Calculated properties

V2Cr3 (space group I4/mmm), -3% biaxial strain in the (001) plane by DFT (r2SCAN) => cell volume per atom 11.5 Å3/atom
Pt2Ge3Se5 (space group R-3m) by DFT (PBEsol) => cell volume per atom 19.4 Å3/atom
O6 P2 Ra1 (space group P-31m) by DFT (r2SCAN) => cell volume per atom 12.2 Å3/atom
Ir3 Mo5 Ni2 (space group Cm), P = 10 GPa by DFT (r2SCAN) => cell volume per atom 13.7 Å3/atom
orthorhombic BaSiO3, -2.4% equibiaxial strain in (100) by DFT (r2SCAN) => cell volume per atom 15.5 Å3/atom
La2 O7 Pt2 (space group Fd-3m) by r2SCAN+rVV10 => cell volume per atom 13.2 Å3/atom
Co4 Fe1 Zr1 (space group F-43m), -1.2% equibiaxial strain in (001) by CHGNet 0.3.0 (machine-learned potential) => cell volume per atom 12.7 Å3/atom
Ga5 Hf1 Mn2 (space group I4/mmm), AFM, alternating (100) planes by DFT (r2SCAN) => cell volume per atom 15.6 Å3/atom